DFT results

Compound  Space group  System  Functional  CBM depth below vacuum [eV]
Na2SrMg(PO4)2  C2/c  (102) surface, ending in Na (out of Na2SrMgO2) over O, O, O, P, NaSrMgO2 (out of Na2SrMgO2) and P, from the bulk band edges  HSE06 hybrid DFT  -1.43